The reaction TiCl4 → TiCl3* + Cl* (dissociative adsorption) on monolayer MoS2, with one top S in 16 missing (1.40 nm² surface cell) was studied in transition-state theory on RPBE//r2SCAN+rVV10 (remark: r2SCAN+rVV10 missed its lab check on barriers; a spin crossing wasn't calculated; the saddle may be that of another motion), where its lg(r/s⁻¹) per free surface site, gas → TS, 1 Torr, 100 °C equals -25.6, its lg(r/s⁻¹) per free surface site, gas → TS, 1 Torr, 200 °C equals -20.1, its lg(r/s⁻¹) per free surface site, gas → TS, 1 Torr, 300 °C equals -16.4 and its lg(r/s⁻¹) per free surface site, gas → TS, 1 Torr, 400 °C equals -13.9.
Within RPBE ΔSCF on r2SCAN+rVV10 geometries, a C atom (bonded to 3 H and O; one of 3 alike) of intact adsorbed Si(nPr)(OMe)3 on clean Mo(110) surface (coverage 0.65 × 10¹⁴ cm⁻²) (remark: its lab check passed, but had no case like this; at best metastable, as a reacted form is lower) is found to have a C 1s binding energy (referenced to the Fermi level, calibrated to one measured line) of 286.66 eV.
Within rev-vdW-DF2, the band of the Si-O stretch of O bonded to Ga and Si (one mode per cell) at the reacting site before the step O-Si(SiCl3)Cl2* + H2O → O-Si(SiCl3)Cl(OH)* + HCl (earlier: Si2Cl6 binds at O-H and loses Cl as HCl; SiCl3 = trichlorosilyl) on amorphous InGaZnO4 surface model (OH coverage = 6.9 nm⁻²) (cell area 1.2 nm²) (remark: one small patch, and a learned potential made the glass) is found to have an average bond length for the stretching mode of 1.605 Å.
The reaction Hf(OCH3)3* + F* → Hf vacancy + HfF(OCH3)3(g) at a top Hf atom (originally bonded to 6 F; already out on the surface, 6.3 Å from its lattice site) on fluorinated (-111) surface of monoclinic HfO2 with 18.3 F atoms per nm² (after surface restructuring, in a cell of 1.31 nm²) was studied in ωB97M-V//r2SCAN+rVV10 (remark: not checked against measurements; includes a rearrangement of the surface; the surface has many rebuilt forms, and lower ones may exist; the surface is metastable, as it has a lower form), where its etch product desorption energy equals 3.47 eV.
Within r2SCAN + a Boltzmann size-effect model, tetragonal LaCu2Si2 [#139] ((100)-oriented single crystal, current direction [010], completely diffuse boundary scattering at the surfaces) (remark: not checked against measurements; its bulk resistivity comes from a calculation that missed its lab check) is found to have an electrical resistivity as a 5 nm thin film at 295 K of 33.1 μΩ cm, an electrical resistivity as a 10 nm thin film at 295 K of 23.4 μΩ cm and an electrical resistivity as a 20 nm thin film at 295 K of 18.1 μΩ cm.
The antimony-oxygen pair (Sb_{Ge}–O_{i}) in alpha-germanium (at the measured lattice, charge +1, C1 symmetry, atom: the defect's O, with 2 Ge as neighbours) was studied in DFT (r2SCAN), where its ω_E (stiffest axis, all other atoms clamped) equals 799 cm⁻¹, its second-highest vibrational wavenumber from the single-atom partial Hessian (all other atoms frozen) equals 355 cm⁻¹ and its lowest vibrational wavenumber from the single-atom partial Hessian (all other atoms frozen) equals 106 cm⁻¹.
A C atom (in C3H5O2; bonded to 2 H and 2 C) of reacted EtCOOH (split into C3H5O2 (on Hf) and H (on O)) on bare, unpassivated (-111) surface of the monoclinic polymorph of HfO2 (coverage 0.76 × 10¹⁴ cm⁻²) was studied in PBEsol ΔSCF on r2SCAN+rVV10 geometries (remark: not checked against measurements; other products may be lower), where its core-level C 1s binding-energy shift (relative to C bonded to 2 H and 2 C in gaseous EtCOOH) equals -0.97 eV.
The band of the O-H stretch of weakly hydrogen-bonded OH bonded to Al (3 modes per cell) at the reacting site before the step O-H* + SiMe3(NMe2) → O-SiMe3* + HNMe2 on AlN(10-10) fully covered with Al–OH and N–H groups (one adsorbate per top-layer Al or N) (cell area 0.9 nm²) was studied in rev-vdW-DF2 (remark: not checked against measurements), where its out-of-plane IR intensity per cell equals 38 km/mol.